Simulation summary

compound; symmetry; system; functional; remark; result
Cu2SnTe3; #44; (001)-plane biaxial strain: +1.6%; r²SCAN-L; -; computed energy gap 0.00 eV
Zr2NiZn; #123; -; r²SCAN; -; E_f -0.29 eV per atom
WMo; #65; -; HSE06; -; "density of electronic states g(E) within roughly 0.2 eV on either side of the Fermi level 0.390 states/eV per atom; ⟨vF⟩ 9.227 10⁵ m/s"
Ta5Hg; P4/mmm; -; GGA-PBEsol; without LO-TO splitting; highest Γ-point phonon frequency 156 cm⁻¹
Nb2VZn; P4/mmm; -; TM; doubtful: it includes the strain energy of another functional's geometry; E_f -0.02 eV per atom
N3SO2F; Cc; at 1 GPa; LDA; -; computed energy gap 4.19 eV
Pd4Au3Al; #139; -; HSE06; -; lowest q = 0 optical phonon frequency ν_opt (minus sign if imaginary) 86.19 cm⁻¹
Ag3In2GaO6; #12; -; GGA-PBEsol; -; B0 133 GPa